Simulation summary

BaMg$_4$O$_{14}$SrTi$_4$ (Cm) / HSE06 hybrid DFT / excess enthalpy over a mechanical mixture of Cm SrMg$_2$Ti$_2$O$_7$ and Cm BaMg$_2$Ti$_2$O$_7$ 1.013 meV per atom
As$_2$BaO$_8$Zr (P-3), substitutional Si impurity at the As site, 1/6 substitution / GGA-PBEsol / ΔE$_{sub}$ -2.53 eV
CuIn$_5$Pd$_6$ (C2/m), neutral Cu-on-In antisite defect (site 1 of 3), periodic cell with 24 atoms / r2SCAN meta-GGA / average DOS within approximately ±0.4 eV of the Fermi level 0.363 states/eV per atom
SrI2-type europium(II) iodide, substitutional Br impurity at the I site (3-fold site), 1/16 substitution / HSE06 hybrid DFT / calculated largest energy gap near the Fermi level 3.385 eV / calculated E$_{LUMO}$ − E$_{HOMO}$ 3.385 eV / net spin magnetization integrated over the cell 56 Bohr magnetons / largest single-site spin moment (m$_{max}$) 6.983 Bohr magnetons